1. YMgRu (space group P-62m): DFT (r2SCAN) volume per atom 20.3 Å³/atom
2. Ba1 Ge3 O9 Sn1 (space group P-6c2, hexagonal): hybrid DFT (HSE06) calculated minimum direct band gap 5.00 eV, calculated energy gap including spin-orbit interaction 4.88 eV, calculated min. direct gap (incl. SOC) 4.99 eV
3. Al3 Ni1 Rh4 (space group P4/mmm, tetragonal): DFT (r2SCAN) average Bader charge of Ni 0.23 e, average Bader charge of Rh -1.61 e, average Bader charge of Al 2.07 e
4. PbPdUO6 (space group P-31c): r²SCAN shifted to the HSE06 gap calculated onset energy in excess of the band gap Eg 0.05 eV, direct absorption edge (α = 10 μm⁻¹) 2.55 eV, absorption coefficient at 589 nm from direct transitions 0.00 per μm, ideal solar conversion efficiency of a 0.5 micron thick PV cell without phonon-assisted absorption 13.4 %
5. O6 Se2 Ti1 (space group R3, rhombohedral): r²SCAN+rVV10 average Bader charge of Ti 2.41 e, average Bader charge of Se 2.13 e, average Bader charge of O -1.11 e
6. GdCu2ScO2Se2 (space group P4mm): DFT (r2SCAN) E_hull 57 meV atom⁻¹, cohesive energy Ec 5.39 eV per atom, D_calc 6.84 g/cm^3
7. As3 Ba1 Mn3 (space group P63/m, hexagonal): DFT (r2SCAN) average Bader charge of Ba 1.39 e, average Bader charge of Mn 0.63 e, average Bader charge of As -1.09 e
8. Bi1 La12 Si5 (space group Immm, orthorhombic): DFT (r2SCAN) mean Bader atomic volume of lanthanum 29.5 Å³, mean Bader atomic volume of silicon 30.1 Å³, mean Bader atomic volume of bismuth 47.5 Å³